MgCu2SiSSe3 (Cm) by SCAN+rVV10 => calculated smallest valence-to-conduction band gap at the same k-point 1.455 eV
YAgOSe (P4/nmm), on the lattice of LaAgOSe by HSE06 => calculated smallest valence-to-conduction band gap at the same k-point 1.673 eV